First-principles data

wurtzite GeSi by PBE (remark: doubtful) => energy of mixing from Si and Ge in the P63/mmc structure 31.43 meV/atom